stannite Cu$_{2}$HgSiTe$_{4}$, Ag on the Hg site (Ag$_{\mathrm{Hg}}$), 1/5 substitution by HSE => calculated largest energy gap near the Fermi level 0.907 eV, calculated energy gap between occupied and unoccupied states 0.000 eV
Ti$_{5}$Al$_{2}$C$_{3}$ MAX phase, In on the Al site (In$_{\mathrm{Al}}$), 25% In doping by SCAN => density of states N(E) averaged over approximately E$_{F}$ ± 0.4 eV 0.325 states/eV per atom
V$_{2}$Mo, (110) film, ca. 11 Å thick, outermost vanadium exchanged for germanium by HSE12s => calculated E$_{g}$ 0.00 eV
Hf2IrSi2 (Immm) by GGA-PBEsol => frequency of the lowest Γ-point optical mode (negative values denote imaginary frequencies) 116.8 cm⁻¹